formula  case  method  remark  ⁶⁷Zn NQCC (C_Q) [MHz]
amorphous InGaZnO4 of low density (5.24 g/cm³)  Zn atom (bonded to 4 O at 1.93 to 2.02 Å) (the lower in coupling of 2 such), defect-free, quenched sample 8  LAK on r2SCAN geometries  such values missed their lab check; a learned potential made the glass  -22.7